e + TaO$_2$(OH) → O + TaO(OH)+ + 2e (dissociative ionization, gas phase); ωB97M-V//ωB97X-D3(BJ) (remark: not checked against measurements); thermodynamic energy threshold E$_{thr}$ at 0 K 14.19 eV
gas-phase dissociative ionization e⁻ + InMe(iPr) → InMe⁺ + iPr + 2 e⁻; ωB97M-V//ωB97X-D3(BJ) (remark: not checked against measurements); thermodynamic energy threshold E$_{thr}$ at 0 K 8.11 eV